crystal  space group  method  computed band-gap energy [eV]
Y₆GaS₄  Cmcm  hybrid DFT (HSE06)  0.00
ZnInSb2  I-42d  hybrid DFT (HSE06)  0.00